PBEsol (partly with r²SCAN force constants) + T-matrix and Boltzmann transport predicts that Sn on the Hf site in baddeleyite-type HfO$_2$ (charge -2, no free-carrier scattering, 1e20 defects/cm³, axes a < b < c) (remark: the same calculation in r2SCAN missed its lab check on dopants that give free carriers; the defect's scattering is probably a little low; the host's anharmonic force constants fit less well than usual) has a κ$_{ph}$ (∥ a, 300 K) of 11.0 W m-1 K-1, a b-axis lattice thermal conductivity κ$_{lat}$ at 300 K of 12.6 W m-1 K-1 and a lattice thermal conductivity perpendicular to the ab plane at 300 K of 9.41 W m-1 K-1. PBE0-D3(BJ)//ωB97X-D3(BJ) gives the gas-phase ion-pair formation e⁻ + Ir(EtCp)(CO)2 → Ir(EtCp)(CO)⁻ + CO⁺ + e⁻ (remark: not checked against measurements) a thermochemical onset at 0 K of 15.53 eV. PBEsol gives a single Mo adatom on one layer of pseudomorphic Ru on Ta(110) (remark: not checked against measurements; the adatom is metastable, as it's lower once it enters or rearranges the surface; it may sink or react before it hops; a lower route may have been missed; the clean slab's structure differs between functionals; the added element's arrangement is assumed) a hopping diffusion barrier along the second easiest direction of 0.680 eV. rev-vdW-DF2 predicts that the band of the bend of OH bonded to Si (the highest in wavenumber of 3 such; one mode per cell) at the reacting site after the step O-H* + Hf(NEtMe)4 → O-Hf(NEtMe)3* + HNEtMe on amorphous SiO2 with 4.1 OH per nm² (1.5 nm² cell) (remark: such values missed their lab check in r2SCAN+rVV10; one small patch, and a learned potential made the glass; the product may have lower forms) has a harmonic vibrational frequency of 1255 1/cm. HSE06 ΔSCF on r²SCAN geometries predicts that Si on the B site in c-BN (charge +1, atom: B with 4 N at 1.54 to 1.57 Å, 2.6 Å from the defect) (remark: such values missed their lab check, which had only other elements) has a B 1s XPS chemical shift relative to the defect-free host of 0.86 eV. DD-r²SCAN predicts that the Mg–N complex (Mg$_{\mathrm{Ti}}$–N$_{\mathrm{O}}$) in anatase TiO$_2$ [I4$_1$/amd, tetragonal] (in its lowest form at each charge) (remark: the pair may not be bound; not checked against measurements) has a lowest principal value of the defect elastic dipole, q = -3, Fermi energy at the valence-band maximum (expansion positive) of 3.3 eV, a middle principal elastic dipole moment at charge -3, Fermi level at VBM (sign convention: positive expands the crystal) of 14.7 eV and a largest eigenvalue of the defect force-dipole tensor at charge -3, with the Fermi level at the valence band edge (positive when the defect expands the lattice) of 18.0 eV. DD-PBE0 on HSE06 geometries predicts that Ga on the Hf site in monoclinic ordered Hf$_{0.5}$Zr$_{0.5}$O$_2$ [Pc, monoclinic] (polar orthorhombic phase, Hf and Zr in alternate (001) planes, charge 0, spin 1/2, about C1 symmetry, nucleus: Hf with 7 O at 2.03 to 2.28 Å, 4.7 Å from the atom with the most spin) (remark: a lower, rearranged state exists) has an atomic spin population (Voronoi partitioning) of 0.001 electrons. RPBE//rev-vdW-DF2 predicts that dissociation of adsorbed CH into C* and H* on Ru(10$\bar{1}$1) has an activation energy from the adsorbed reactant of 0.97 eV. RPBE + Boltzmann transport with electron-phonon scattering predicts that BaPtSb [P-6m2] (remark: the same calculation in r2SCAN missed its lab check on Hall coefficients for a constant mean free path; without dispersion, so weakly bound layers or chains may lie too far apart; so anisotropic that a polycrystal's value can lie far from the mean) has a low-field ordinary Hall constant at 295 K for a field applied along the a direction (positive if hole-like) of 4.02 ×10⁻¹⁰ m³/C, an ordinary Hall resistivity per unit field ρ$_H$/B at 295 K for weak B along c (negative for electron-like conduction) of 6.11 ×10⁻¹⁰ m³/C, a direction-averaged initial slope dρ_H/dB of the ordinary Hall resistivity at 295 K (negative if electron-like) of 4.72 ×10⁻¹⁰ m³/C and a phonon-limited Hall mobility at 295 K from direction-averaged transport coefficients of 8.8 cm² V⁻¹ s⁻¹. ωB97M-V//ωB97X-D3(BJ) predicts that the gas-phase reaction CFCl$_2$I⁻ → CCl$_2$I + F⁻ (remark: not checked against measurements) has a dissociation energy at 0 K of 2.69 eV. r²SCAN+rVV10 gives trimethoxy(phenyl)silane adsorbed on bare Cu(111) (1.48 nm² cell) a closest C···Cu contact, C of the molecule to Cu of the surface of 2.20 Å and an adsorbate net charge from Bader analysis of -0.25 e. CCSD(T)//ωB97X-D3(BJ) predicts that the gas-phase dissociative ionization e⁻ + GaHMe2 → GaHMe + CH3⁺ + 2 e⁻ (remark: not checked against measurements) has a thermochemical onset at 0 K of 13.06 eV.